When LiAgF4 (space group C2/c) is calculated with DFT-r2SCAN, the bulk modulus is 41 GPa.
We ran DFT-r2SCAN on cubic barium ytterbium niobate (space group Fm$\bar{3}$m) and found that its density is 7.13 g/cm³.